First-principles data

With HSE06 on r²SCAN geometries, we obtain for a Ga atom (neighbours O at 1.90, 1.95, 1.98 and 2.03 Å; H at 1.69 Å; nearest metal Zn at 2.82 Å; 1.69 Å from the defect) at an O vacancy with one H 3.9 Å away (charge -1; as H on metal; the missing O was bonded to 1 Ga and 3 Zn; the metals nearest to the vacant site are Ga at 1.6 Å, Zn at 1.6 Å, Ga at 2.0 Å, Ga at 3.2 Å and Ga at 3.3 Å) in amorphous 1:3:2 indium-gallium-zinc oxide (remark: such values missed their lab check; a learned potential made the glass; it may ionize in a larger cell; metals trap two of the electrons, and in HSE06 such forms are almost never as stable as charge +1) a C_Q (e²qQ/h) of ⁷¹Ga of -20.4 MHz and an EFG asymmetry parameter η of 0.78.